## TiSe (100) surface (Pnma), 12.8 Å thin film
PBE results
density of electronic states g(E) within roughly 0.2 eV on either side of the Fermi level: 0.944 states/eV per atom

## Ni2Ge (P6_3/mmc)
PBEsol results
density of electronic states g(E) within roughly 0.2 eV on either side of the Fermi level: 0.595 states/eV per atom

## Au3In (Pmmn), (100) surface, 7.1 Å film
PBE results
density of electronic states g(E) within roughly 0.2 eV on either side of the Fermi level: 0.439 states/eV per atom

## TiVCo2Si2 (100) surface (Pmn2_1), 3.6 Å thin film
LDA results
density of electronic states g(E) within roughly 0.2 eV on either side of the Fermi level: 1.133 states/eV per atom

## CaHfIrZn (110) surface (F-43m), 4.7 Å thin film
RPBE results
density of electronic states g(E) within roughly 0.2 eV on either side of the Fermi level: 0.959 states/eV per atom

## CuZn (R-3m), (11-20) surface, 5.3 Å film
PBE results
density of electronic states g(E) within roughly 0.2 eV on either side of the Fermi level: 0.320 states/eV per atom

## FePtNi (100) surface (Imm2), 6.7 Å thin film
PBE results
density of electronic states g(E) within roughly 0.2 eV on either side of the Fermi level: 0.916 states/eV per atom
spin polarisation of the electronic states near the Fermi level: -51.34 %
maximum local spin moment: 3.115 μB

## Sc3CoC4 (100) surface (Immm), 6.8 Å thin film
PW91 results
density of electronic states g(E) within roughly 0.2 eV on either side of the Fermi level: 0.738 states/eV per atom

## AuCuSn2 (10-10) surface (P-3m1), 7.3 Å thin film
PBE+D3 results
density of electronic states g(E) within roughly 0.2 eV on either side of the Fermi level: 0.549 states/eV per atom

## W4Cr (0001) surface (R-3m), 4.5 Å thin film
r²SCAN+rVV10 results
density of electronic states g(E) within roughly 0.2 eV on either side of the Fermi level: 1.266 states/eV per atom

## NiCuAl (F-43m), (110) surface, 5.9 Å film
PBE results
density of electronic states g(E) within roughly 0.2 eV on either side of the Fermi level: 0.364 states/eV per atom

## VW2N3 (010) surface (Amm2), 5.7 Å thin film
r²SCAN+SOC results
density of electronic states g(E) within roughly 0.2 eV on either side of the Fermi level: 0.572 states/eV per atom

## rocksalt GeC (001) surface (Fm-3m), 6.5 Å thin film
r²SCAN results
density of electronic states g(E) within roughly 0.2 eV on either side of the Fermi level: 0.422 states/eV per atom

## LaGa2 (P6/mmm)
PBE results
density of electronic states g(E) within roughly 0.2 eV on either side of the Fermi level: 0.547 states/eV per atom
⟨vF⟩: 4.555 10⁵ m/s

## MnNbSi2 (P2_1)
PBEsol results
density of electronic states g(E) within roughly 0.2 eV on either side of the Fermi level: 0.664 states/eV per atom
spin polarisation of the electronic states near the Fermi level: 0.50 %
maximum local spin moment: 1.078 μB

## L12 PtAu3 (Pm-3m)
r²SCAN results
density of electronic states g(E) within roughly 0.2 eV on either side of the Fermi level: 0.432 states/eV per atom